First-principles data

CaTi2WO8 in C2/m, (100) surface, 10.5 Å thick film / HSE06 hybrid DFT / computed energy band gap 3.22 eV
Sn6Se11S in Cm / HSE06+D3(BJ) / computed energy band gap 1.37 eV
Zr5Ru in C2/m, (100) surface, 10.2 Å film / r2SCAN meta-GGA / computed energy band gap 0.00 eV
MgPdGa, (10-10)-oriented film, around 8 Å in thickness, indices relative to the ordered structure's axes, outermost Ga exchanged for Y / HSE06 hybrid DFT / computed energy band gap 0.00 eV
In2Al in C2/c, (001) surface, 6.7 Å thick film / HSE06 hybrid DFT / computed energy band gap 0.00 eV
Ba2Sr8Mg in C2/m, (110) surface, 6.1 Å film / r²SCAN+SOC / computed energy band gap 0.00 eV
Mo2Sb3 in C2/m, (100) surface, 5.9 Å thick film / DFT (PBEsol) / computed energy band gap 0.00 eV
VPt4Pd2 in C2/m / HSE06 hybrid DFT / computed energy band gap 0.00 eV
actinium oxychloride in P4/nmm / optPBE-vdW / computed energy band gap 4.54 eV
Si4C in R-3m / r2SCAN meta-GGA / computed energy band gap 0.00 eV [expt.: Si0.8C0.2 (alloy, amorphous): band gap 2.0 eV (film, plasma-deposited from SiH4 and C2H4)]
Nb2S5 in C2/c / evGW0@r²SCAN / computed energy band gap 1.01 eV
TiNbMo4Ru2 in R-3m, (10-10) surface, 6.4 Å thick film / HSE12s / computed energy band gap 0.00 eV
RhAsTe in P213 / r²SCAN+D3(BJ)+SOC / computed energy band gap 0.67 eV
InGaSSe2 in R3m, isolated sheet, number of layers: 3 / vdW-DF2 / computed energy band gap 0.00 eV
AuAg8 in I4/mmm, (110) surface, 18.2 Å film / HSE06 hybrid DFT / computed energy band gap 0.00 eV
Sr2RuH6 in Fm-3m, (110) surface, 10.6 Å thick film / HISS+SOC / computed energy band gap 3.44 eV
Pt2PdTe6 in P-31m, (11-20) surface, 10.5 Å thick film / DFT (PBEsol) / computed energy band gap 0.00 eV
WMoIrAg in Pmma, (100) surface, 8.9 Å thick film / HSE06 hybrid DFT / computed energy band gap 0.00 eV
Ti3Ta in Imm2, (100) surface, 4.2 Å film / r²SCAN+D3(BJ)-ATM+SOC / computed energy band gap 0.00 eV [expt.: bulk Ti3Ta (phase not stated): band gap 0 eV (a metal, no gap)]
ScPd2AgGa2 in P-3m1, (11-20) surface, 8.8 Å thick film / r2SCAN meta-GGA / computed energy band gap 0.00 eV
3R-tantalum disulfide / DFT-LDA / computed energy band gap 0.00 eV
thiodithiazyl dichloride in P21, isolated sheet, number of layers: 3 / HSE06+D3 / computed energy band gap 2.39 eV
MgTi5N6 in C2/m, (010) surface, 4.5 Å thick film / HSE06 hybrid DFT / computed energy band gap 0.00 eV
CaCoSb2 in P4/nmm, (100) surface, 8.5 Å film / DFT (PBEsol) / computed energy band gap 0.00 eV